First-principles data

compound	case	method	remark	stacking energy with respect to AbC AcB at -2 V/nm [meV per unit cell]	stacking energy with respect to AbC AcB at -1 V/nm [meV per unit cell]	stacking energy with respect to AbC AcB at -0.4 V/nm [meV per unit cell]	stacking energy with respect to AbC AcB at 0 V/nm [meV per unit cell]	stacking energy with respect to AbC AcB at 0.4 V/nm [meV per unit cell]	stacking energy with respect to AbC AcB at 1 V/nm [meV per unit cell]
midpoint configuration between AbC AcB and AbC BaC in antiparallel-stacked bilayer PtS2	stacking read from the bottom up, capitals denote anions, perpendicular displacement field D/ε0, positive from bottom to top, ions clamped	rev-vdW-DF2	not checked against measurements	23.89	24.57	24.97	25.22	25.47	25.84